Compound  Space group  Method  Result
orthorhombic Ga3Ru4Sc  Pmmm  r2SCAN  dNN(Ru–Ga) 2.54 angstrom; dNN(Sc–Ru) 2.63 angstrom
Sn21O6(OH)14Cl16  R32  r2SCAN  dNN(O–H) 0.97 angstrom; dNN(Sn–O) 2.12 angstrom; dNN(H–Cl) 2.31 angstrom; dNN(Sn–Cl) 2.54 angstrom
hexagonal AlScTi  P63/mmc  r2SCAN  dNN(Ti–Al) 2.73 angstrom; NN Sc–Sc separation 2.93 angstrom
orthorhombic GaIn4Sr  Cmcm  r2SCAN  dNN(In–Ga) 2.91 angstrom; NN In–In separation 3.14 angstrom; dNN(Sr–In) 3.42 angstrom
Ba3Cr2ZrO9  C2  r2SCAN+U  dNN(Cr–O) 1.87 angstrom; dNN(Zr–O) 2.08 angstrom; dNN(Ba–O) 2.77 angstrom
monoclinic DyHoRb2Te4  P2/m  r2SCAN+rVV10  dNN(Ho–Te) 3.08 angstrom; dNN(Dy–Te) 3.09 angstrom; dNN(Rb–Te) 3.60 angstrom
tetragonal GaIrPdSnSr  P4/nmm  r2SCAN  dNN(Ir–Ga) 2.52 angstrom; dNN(Ir–Sn) 2.63 angstrom; dNN(Pd–Sn) 2.67 angstrom; dNN(Sr–Ga) 3.36 angstrom
monoclinic Ba4CeO12Pd3  C2/m  r2SCAN  dNN(Pd–O) 1.97 angstrom; dNN(Ce–O) 2.19 angstrom; dNN(Ba–O) 2.77 angstrom
orthorhombic Cu5Ga5Y2  Pmmm  r2SCAN  dNN(Cu–Ga) 2.46 angstrom; NN Ga–Ga separation 2.62 angstrom; dNN(Y–Ga) 2.92 angstrom
tetragonal SbScZr  I4/mmm  r2SCAN  dNN(Sc–Sb) 2.94 angstrom; NN Zr–Zr separation 2.95 angstrom
orthorhombic AgAlZr  Pnma  r2SCAN  dNN(Ag–Al) 2.60 angstrom; dNN(Zr–Al) 2.86 angstrom
tetragonal Ga2LaMg2  I4/mmm  r2SCAN  NN Ga–Ga separation 2.47 angstrom; dNN(Mg–Ga) 2.78 angstrom; dNN(La–Ga) 3.37 angstrom
tetragonal Li2NaNpS4  I-4m2  r2SCAN  dNN(Np–S) 2.48 angstrom; dNN(Li–S) 2.61 angstrom; dNN(Na–S) 2.72 angstrom
orthorhombic AgPuS3Tl  Cmcm  r2SCAN  dNN(Ag–S) 2.46 angstrom; dNN(Pu–S) 2.71 angstrom; dNN(Tl–S) 3.15 angstrom
tetragonal CuFPPu  P4/nmm  r2SCAN  dNN(Cu–P) 2.39 angstrom; dNN(Pu–F) 2.51 angstrom
MgMnF6  P-31c  r2SCAN+U  dNN(Mn–F) 1.81 angstrom; dNN(Mg–F) 2.00 angstrom
tetragonal CaCl2F2Sr  P4/nmm  r2SCAN  dNN(Ca–F) 2.38 angstrom; dNN(Sr–F) 2.47 angstrom; dNN(Ca–Cl) 2.94 angstrom; dNN(Sr–Cl) 3.05 angstrom
hexagonal Bi2NiSc6  P-62m  r2SCAN  dNN(Sc–Ni) 2.66 angstrom; dNN(Sc–Bi) 3.08 angstrom
triclinic AuBi2O8Pu  P-1  r2SCAN+U  dNN(Pu–O) 1.84 angstrom; dNN(Au–O) 2.00 angstrom; dNN(Bi–O) 2.17 angstrom
orthorhombic elemental bismuth  Cmmm  r2SCAN+rVV10  NN Bi–Bi separation 3.11 angstrom
cubic AsLuO6Ra2  Fm-3m  r2SCAN  dNN(As–O) 1.89 angstrom; dNN(Lu–O) 2.24 angstrom; dNN(Ra–O) 2.92 angstrom
tetragonal AlNi12Pt3  P4/mmm  r2SCAN  dNN(Ni–Al) 2.49 angstrom; NN Ni–Ni separation 2.49 angstrom; dNN(Ni–Pt) 2.55 angstrom
tetragonal Ca2Ga3Ir4Ta  P-4m2  r2SCAN  dNN(Ir–Ga) 2.48 angstrom; dNN(Ta–Ir) 2.55 angstrom; dNN(Ca–Ga) 3.14 angstrom
monoclinic Cl3H2Na  P21/m  r2SCAN+rVV10  dNN(H–Cl) 1.30 angstrom; dNN(Na–Cl) 2.73 angstrom